First-principles data

r²SCAN+rVV10 gives the reaction Mg-O + HCl → Mg-Cl + H-O of one molecule with one Mg-O bond in MgSiO₃ in non-crystalline form (magnesium–oxygen bond of 2.35 Å taken as representative, attacked magnesium with 6 O neighbours, leaving oxygen bonded to 1 Si and 3 Mg at 79°, 113° and 126° to the bond, in the product) (remark: a learned potential made the glass; other bonds change too; the molecule splits at another bond first) a net charge on the attacked Mg by Bader partitioning of 1.69 e, a net Bader charge on the departing O of -1.47 e, a Bader charge on the Cl atom of the molecule of -0.82 e and a net Bader charge on the transferring H of 0.64 e.